a regular Si-Si bond near the interface of SiO2 on Si(001) (0.2 Å into the amorphous SiO2 from interface 2, total charge 0, reaction: Si-Si + NH3 → Si-NH2 + H-Si) was studied in r2SCAN + transition-state theory with a kT/h prefactor (remark: one path at one site in one model; the bonds that change differ from those named; not checked against measurements), where its log10 of the ZPE-corrected forward rate constant in s⁻¹ at 125 °C equals -21.6, its log10 of the ZPE-corrected forward rate constant in s⁻¹ at 400 °C equals -7.3, its log10(k_reverse [s⁻¹]) at 125 °C, incl. ZPE equals 3.4 and its log10(k_reverse [s⁻¹]) at 400 °C, incl. ZPE equals 7.5.